Simulation summary

compound, symmetry, functional, result
Cs3RbN6I2, "P4, No. 75", DD-RSH-CAM, calculated min. direct gap 7.005 eV
Fr6Se2IBr, "P-6m2, No. 187", r2SCAN meta-GGA, V/N 59.4 Å^3/atom
Pb6ZnTe7, "I4/mmm, No. 139", HISS+SOC, calculated min. direct gap 0.487 eV
Hf4P, "Pm-3m, No. 221", MACE-MPA-0 (machine-learned potential), V/N 22.1 Å^3/atom